orthorhombic Mg₃TeSe₂ (Immm, #71), +2% biaxial strain in the (010) plane by RS-DDH -> theoretical lowest direct bandgap 1.536 eV
brownmillerite Sr2In2O5 (Ima2) by HSE06 -> theoretical lowest direct bandgap 2.343 eV
tetragonal Na₂SiMoN₄ (I4̄, #82), on the lattice of Na2GeMoN4 by LDA -> theoretical lowest direct bandgap 2.498 eV
In3IrO6 (R-3) by evGW0@r²SCAN -> theoretical lowest direct bandgap 1.287 eV